Crystal & System & Method & Remark & C_Q(¹⁷O) [MHz] \\
\hline
low-density a-InGaZnO4 (ρ = 5.53 g/cm³) & O atom (bonded to 1 In and 2 Ga; 2.53 Å from the defect) at interstitial H (charge +1; as a hydroxyl; nearest metals Zn at 2.3 Å, Zn at 2.4 Å, In at 2.5 Å, Ga at 2.7 Å and Ga at 3.4 Å) & HSE06 on r2SCAN geometries & such values missed their lab check; a learned potential made the glass & 4.88 \\